{"compound": "CuBaSF", "space_group": "P4/nmm", "system": "sulfur-on-fluorine antisite", "method": "r2SCAN with HSE06 band edges", "remark": "further charges may be stable", "unpaired electrons (charge 0)": 1, "unpaired electrons (charge -1)": 0.00}
{"compound": "AgIn2PSe2", "space_group": "I-4m2", "system": "Se vacancy, in the growth that favours it most", "method": "r2SCAN+rVV10 with HSE06 band edges", "formation energy with Fermi level at valence band top (charge +2) [eV]": 1.70, "formation energy with Fermi level at valence band top (charge +1) [eV]": 1.94, "formation energy with Fermi level at valence band top (charge 0) [eV]": 1.59, "formation energy with Fermi level at valence band top (charge -1) [eV]": 2.43, "formation energy with Fermi level at valence band top (charge -2) [eV]": 3.65}